Computed values

r2SCAN+rVV10 gives Ag (111) in contact with Co2Si-type Ni<sub>2</sub>Si (101) an interfacial cleavage energy of 2.48 J/m2, an effective work of adhesion min(W<sub>sep</sub>, 2γ_metal) of 2.48 J/m2, a wetting angle θ of 0 deg and a separation between the metal and substrate slabs of 1.91 Å.
r²SCAN predicts that a ZrNi<sub>2</sub>Ga contact on AlP (001) has an interfacial energy per unit area (γ<sub>int</sub>) of 0.70 J/m2.
r2SCAN+rVV10 with HSE06 band edges predicts that the Ca<sub>4</sub>P<sub>2</sub>O (101) (I4/mmm)/Mg<sub>2</sub>Sn (111) (Fm-3m) interface has a valence-band edge of Ca<sub>4</sub>P<sub>2</sub>O above that of Mg<sub>2</sub>Sn of -1.19 eV and a conduction-band edge of Ca<sub>4</sub>P<sub>2</sub>O above that of Mg<sub>2</sub>Sn of 0.80 eV.
r²SCAN gives interstitial oxygen segregated at the NiGe(010)/Ge(001) interface (0.78×10¹⁴ per cm²) (remark: another sort of site lies lower; the Fermi level reaches a band edge; an idealized interface; this method failed its lab check) an n-type SBH modulation by the interfacial dopant, relative to the undoped contact of -0.02 eV.
r2SCAN+rVV10 gives BaF<sub>2</sub> (110) (Fm-3m) grown on RuO<sub>2</sub> (100) (P4<sub>2</sub>/mnm) (remark: this method missed its lab check) a zero-frequency relative permittivity of the film in the normal direction of 7.42.
HSE06 with spin–orbit coupling predicts that Al0.125Ga0.875P/Al0.625Ga0.375P on Al0.3125Ga0.6875P(001) has a conduction-band edge of Al<sub>0.625</sub>Ga<sub>0.375</sub>P above that of Al<sub>0.125</sub>Ga<sub>0.875</sub>P of -0.305 eV, a valence-band edge of Al<sub>0.125</sub>Ga<sub>0.875</sub>P above that of Al<sub>0.625</sub>Ga<sub>0.375</sub>P of 0.299 eV, a theoretical energy gap of Al<sub>0.125</sub>Ga<sub>0.875</sub>P of 2.228 eV and a theoretical energy gap of Al<sub>0.625</sub>Ga<sub>0.375</sub>P of 2.222 eV.
r2SCAN with HSE06 band edges gives a NbO contact on BeTe (001) (remark: this method failed its lab check) a Φ<sub>Bn</sub> of 2.05 eV and a Φ<sub>Bp</sub> of 0.36 eV.
r2SCAN+rVV10 predicts that LaFeO<sub>3</sub> (100) (Pnma) grown on MgAl<sub>2</sub>O<sub>4</sub> (110) (Fd-3m) has a work of separation (WoS) of 2.96 J/m2, a minimum distance across the interface d<sub>min</sub> of 1.81 Å and an interface dipole potential step ΔV of -0.52 eV.